Within a mean-field microkinetic model on r²SCAN+rVV10//rev-vdW-DF2 (worse than guessing on published processes), thermal ALD of W on W(110) from WCl6, then CH3CH(CH3)OH (doses: 10 Pa for 2 s then 100 Pa for 10 s, with 5 s purges) (remark: this model missed its lab check; no growth of W; that may be false, as this functional puts deposition too far uphill) is found to have a net growth per cycle of tungsten at a deposition temperature of 400 °C of 0.00 atoms/nm².